First-principles data

At the r2SCAN+U level, CrTiMoO6 in Cmmm, no. 65 shows a highest magnetic moment on any atom of 2.42 μB, a magnetization of 0.49 T and an energetic preference for ferromagnetism over the lowest-lying alternative ordering of 9 meV per magnetic atom.

At the r2SCAN level, Y2BeSi2 in P4/mbm, no. 127 shows a formation energy of -0.56 eV per atom.

At the r2SCAN level, Ce2CrN3 in Immm, no. 71 shows a formation energy of -1.48 eV per atom.

According to r2SCAN+rVV10, MnTa3Nb8V4S8 in P4mm (remark: the magnetic order is undecided) has a net spin moment of 0.00 μ_B/atom.

At the r2SCAN level, WGa9 in C2/m, no. 12 shows a net spin moment of 0.00 μ_B/atom.

According to r2SCAN, YIn3N4 in Pnma, no. 62 has an average volume per atom of 16.4 Å3/atom.

At the r2SCAN level, LaYIn4 in P6/mmm shows a density of 7.11 g/cc, a ΔE vs. competing phases of 29 meV per atom, a cohesive energy (E_coh) of 3.55 eV per atom and a DOS at the Fermi level of 0.54 per eV per atom.

According to r2SCAN, Mg5B2 in P-6m2, no. 187 has a density of 2.03 g/cc, a ΔE vs. competing phases of 21 meV per atom, a cohesive energy (E_coh) of 3.05 eV per atom and a DOS at the Fermi level of 0.29 per eV per atom.

At the r2SCAN level, CaAgTe2 in C2 shows a density of 5.60 g/cc, a ΔE vs. competing phases of 20 meV per atom, a cohesive energy (E_coh) of 3.35 eV per atom and a DOS at the Fermi level of 0.11 per eV per atom.

At the r2SCAN+rVV10 level, Ba5GeN2 in Pmmn shows a formation energy of -0.62 eV per atom.

At the r2SCAN level, Hf2GeN4 in Pbam, no. 55 shows a density of 10.61 g/cc, a ΔE vs. competing phases of 154 meV per atom and a cohesive energy (E_coh) of 6.26 eV per atom.

At the r2SCAN level, CaCu4O3 in Pmma (remark: the magnetic order is undecided) shows a net spin moment of 0.00 μ_B/atom.

At the r2SCAN level, LiPtSn2 in P-3m1 (no spin) shows a density of 7.86 g/cc, a cohesive energy (E_coh) of 3.82 eV per atom and a DOS at the Fermi level of 0.453 per eV per atom.

According to r2SCAN, BaLaNbO5 in P21/c, no. 14 has a formation energy of -3.37 eV per atom.

At the r2SCAN level, Re6MnB3 in P63mc, no. 186 shows a density of 17.12 g/cc, a ΔE vs. competing phases of -5 meV per atom, a cohesive energy (E_coh) of 6.98 eV per atom and a DOS at the Fermi level of 0.47 per eV per atom.

At the r2SCAN+U+rVV10 level, Fe9O11(OH)4Br in P1, no. 1 shows a formation energy of -1.49 eV per atom.